Computed values

crystal  symmetry  method  remark  magnetization M [μ_B/atom]
PbZn26S27  F-43m  r²SCAN  -  0.0
La<sub>3</sub>ThN<sub>4</sub>  No. 123  GGA-PBE  -  0.0
KLi5Nb6O12  P-6m2  r²SCAN  -  0.0
Cu7Zn4S8  Cm  r²SCAN  -  0.0
TlCuIn2Se4  R3m  r²SCAN  -  0.0
ZrPdAu  No. 107  r²SCAN+rVV10  -  0.0
Cu<sub>2</sub>Ta<sub>3</sub>PS<sub>4</sub>  No. 6  LDA  -  0.0
YAgTe<sub>2</sub>  No. 156  r²SCAN+rVV10  -  0.0
NaAlSi3  P3m1  r²SCAN+rVV10  -  0.0
Ca<sub>2</sub>P<sub>2</sub>S<sub>6</sub>  No. 14  r²SCAN  -  0.0
ThIF<sub>3</sub>  No. 62  r²SCAN+rVV10  -  0.0
Cs<sub>2</sub>Ag<sub>3</sub>TeBr<sub>3</sub>  No. 4  r²SCAN  -  0.0
Pt2IrGa  P4/nmm  r²SCAN  -  0.0
ThIr<sub>2</sub>H<sub>2</sub>  No. 191  r²SCAN+rVV10  -  0.0
La<sub>4</sub>Rh<sub>8</sub>P<sub>9</sub>  No. 63  r²SCAN  -  0.0
B2 ZrRu  -  r²SCAN+rVV10  -  0.0
YGa  No. 221  r²SCAN  -  0.0
rock-salt NaCl  No. 225  r²SCAN  -  0.0
ReMn<sub>3</sub>Sb<sub>2</sub>  No. 115  r²SCAN  -  0.8
La2ON  R-3m  r²SCAN  -  0.0
thorium nitride iodide  No. 129  vdW-DF3-opt2  -  0.0
PbBiReO<sub>7</sub>  No. 147  r²SCAN+rVV10  -  0.0
barium magnesium tetrafluoride  No. 36  r²SCAN  -  0.0
V<sub>5</sub>Ge<sub>3</sub>  No. 140  r²SCAN  -  0.0
HgSbO<sub>3</sub>  No. 2  r²SCAN  -  0.0
Y<sub>2</sub>Rh<sub>5</sub>B<sub>2</sub>Sb  No. 127  GGA-PBEsol  -  0.0
calcite-type indium(III) borate  -  r²SCAN  -  0.0
BaGeSi<sub>3</sub>O<sub>9</sub>  No. 173  r²SCAN  -  0.0
Ba<sub>2</sub>ZnP<sub>2</sub>  No. 72  r²SCAN+rVV10  -  0.0
Cs<sub>2</sub>AgBr<sub>3</sub>  No. 62  r²SCAN+rVV10  -  0.0
Gd3Pd7P4  C2/m  r²SCAN  the magnetic order is undecided  0.0
PbCdI3  P-31m, #162  r²SCAN+rVV10  -  0.0